With rev-vdW-DF2, we obtain for the reaction HCOOH* → COOH* + H* on Mo(110) precovered with 2.3 acac per nm² (1.75 nm² cell, acac: acetylacetonate) (remark: this method missed its lab check on clean surfaces' barriers; the layer has a lower arrangement that the search missed; the saddle is mainly another motion than the bond's breaking) an activation barrier relative to the adsorbed reactant of 0.17 eV and a reverse reaction barrier with respect to separately adsorbed products of 0.67 eV.
With r2SCAN+rVV10//rev-vdW-DF2, we obtain for the reaction CC(O)CCHO* → CC(O)CCO* + H* on Ir(100) (remark: the same calculation in rev-vdW-DF2 missed its lab check) an activation barrier relative to the adsorbed reactant of 1.15 eV.
With optB88-vdW//rev-vdW-DF2, we obtain for HCN* → CH* + N* on the Al-terminated NiAl(100) surface (remark: the same calculation in rev-vdW-DF2 missed its lab check) an activation barrier relative to the adsorbed reactant of 1.32 eV and a transition-state level on the energy profile, with the gas-phase reactant as zero of -1.20 eV.
Calculations on the reaction N2H4* → NH2NH* + H* on Rh(111) precovered with 11.9 F per nm² (1.01 nm² cell) with rev-vdW-DF2 (remark: this method missed its lab check on clean surfaces' barriers; a lower path, on which other bonds change too, may exist) yield an activation barrier relative to the adsorbed reactant of 2.41 eV, a reverse reaction barrier with respect to separately adsorbed products of 1.22 eV and a transition-state energy relative to that on the clean surface, both referenced to the gas phase of -0.12 eV.
Calculations on (CH₃)₃CNH₂* → CH₃C(CH₂)(CH₃)NH₂* + H* on acac-precovered Ru(0001) (2.5 acac/nm²) (1.59 nm² cell, acac: acetylacetonate) with rev-vdW-DF2 (remark: this method missed its lab check on clean surfaces' barriers) yield an activation barrier relative to the adsorbed reactant of 0.46 eV.
With RPBE//rev-vdW-DF2, we obtain for the reaction CCHCHCHCHC* → 2 CHCHC* on Si/Ti-terminated C54-TiSi2(131) (axes a < b < c) an activation barrier relative to the adsorbed reactant of 1.14 eV.
With r2SCAN+rVV10//rev-vdW-DF2, we obtain for Si₃H₈* → SiH₃SiH₂SiH₂* + H* on CoSi(100) (Co/Si-terminated) with 3.2 nm⁻² of preadsorbed N,N'-dimethylacetamidinate (1.56 nm² cell, Me-amd: N,N'-dimethylacetamidinate) (remark: the same calculation in rev-vdW-DF2 missed its lab check on clean surfaces' barriers; it may split as it lands; the layer has a lower arrangement that the search missed; the slab's lower magnetic state isn't used) an activation barrier relative to the adsorbed reactant of 0.51 eV.
With RPBE//rev-vdW-DF2, we obtain for the reaction Al(CH3CH(CH2)CH3)I2* → AlI2* + CH3CH(CH2)CH3* on Al/Cu-terminated η2-CuAl(001) (axes b < c < a) an activation barrier relative to the adsorbed reactant of 0.62 eV and a transition-state level on the energy profile, with the gas-phase reactant as zero of -0.53 eV.
With RPBE//rev-vdW-DF2, we obtain for the reaction SiH3CH3* → SiH2CH3* + H* on Si-terminated MnP-type RhSi(011) (axes b < a < c) precovered with 8.8 CH3 per nm² (periodic surface cell of 1.58 square nanometres) (remark: the layer rearranges into a lower form than its reference; the layer has a lower arrangement that the search missed; the barrier may be too high, as the path starts above the reactants' lowest state; counts from the reactant's rearranged layer; the top may be too high, as its layer is in a higher form than the reactant's; the search may have missed a lower arrangement of the layer; the reactant is unbound in this method, so this means little) an activation barrier relative to the adsorbed reactant of 2.20 eV.
Calculations on the reaction OH* → H* + O* on Ru/Si-terminated CsCl-type RuSi(110) precovered with 13.4 O per nm² (periodic surface cell of 0.97 square nanometres) with optB88-vdW//rev-vdW-DF2 (remark: the same calculation in rev-vdW-DF2 missed its lab check on clean surfaces' barriers; the surface itself rearranges; the layer rearranges into a lower form than its reference; the layer has a lower arrangement that the search missed; the barrier may be too high, as the path starts above the reactants' lowest state; counts from the reactant's rearranged layer; the top may be too high, as its layer is in a higher form than the reactant's; may include a further rebuilding of the surface) yield an activation barrier relative to the adsorbed reactant of 2.04 eV.
Calculations on the reaction SiHCl₃* → SiCl₃* + H* on Si-terminated IrSi(011) (axes b < a < c) precovered with 7.6 Cl per nm² (periodic surface cell of 1.57 square nanometres) with r2SCAN+rVV10//rev-vdW-DF2 (remark: the same calculation in rev-vdW-DF2 missed its lab check on clean surfaces' barriers; the layer rearranges into a higher form than its reference, and a lower one may exist) yield an activation barrier relative to the adsorbed reactant of 1.08 eV, a transition-state level on the energy profile, with the gas-phase reactant as zero of 0.76 eV and a transition-state energy relative to that on the clean surface, both referenced to the gas phase of 1.29 eV.
With rev-vdW-DF2, we obtain for the dissociation step Si₃H₈(a) → SiH₃SiH₂(a) + SiH₃(a) on the Si-terminated Mo₃Si(110) slab with extra Si preadsorbed at an areal density of 8.9 nm⁻² (periodic surface cell of 1.35 square nanometres) (remark: this method missed its lab check on clean surfaces' barriers) an activation barrier relative to the adsorbed reactant of 0.77 eV, a reverse reaction barrier with respect to separately adsorbed products of 1.95 eV and a transition-state level on the energy profile, with the gas-phase reactant as zero of 0.18 eV.
Calculations on the reaction Ni(CH3CH(CH2)NC(CH3)NCH(CH3)CH3)* → Ni* + CH3CH(CH2)NC(CH3)NCH(CH3)CH3* on Ni/Si-terminated NiSi(010) (axes b < a < c) with rev-vdW-DF2 (remark: this method missed its lab check; the barrier may be too low, as DFT didn't follow the whole path) yield an activation barrier relative to the adsorbed reactant of 1.15 eV.
Calculations on the RuH₂(PF₃)₄* → RuH(PF₃)₄* + H* step on Al-terminated RuAl(100) at a CH₃ precoverage of 2.5 nm⁻² (periodic surface cell of 1.61 square nanometres) with r2SCAN+rVV10//rev-vdW-DF2 (remark: the same calculation in rev-vdW-DF2 missed its lab check on clean surfaces' barriers; an adsorbed state may be short-lived; only an estimate, as no saddle converged) yield an activation barrier relative to the adsorbed reactant of 0.36 eV.